Computed values

gaseous MnBr3, name: manganese tribromide / ωB97M-V//ωB97X-D3(BJ) / proportion of Br 4p character in the extra electron's orbital in the optimised anion structure 77 % / proportion of Mn 3d character in the extra electron's orbital in the optimised anion structure 22 % / RMS radius of the excess-electron orbital in the relaxed anion 2.4 Å
gaseous BrF3, name: bromine trifluoride / ωB97M-V//ωB97X-D3(BJ) / proportion of Br 4p character in the extra electron's orbital in the optimised anion structure 65 % / proportion of F 2p character in the extra electron's orbital in the optimised anion structure 32 % / RMS radius of the excess-electron orbital in the relaxed anion 1.6 Å
gaseous CClBr3, name: tribromochloromethane / ωB97M-V//ωB97X-D3(BJ) / proportion of Br 4p character in the extra electron's orbital in the optimised anion structure 56 % / proportion of C 2p character in the extra electron's orbital in the optimised anion structure 22 % / proportion of C 2s character in the extra electron's orbital in the optimised anion structure 12 % / proportion of Cl 3p character in the extra electron's orbital in the optimised anion structure 5 % / RMS radius of the excess-electron orbital in the relaxed anion 2.1 Å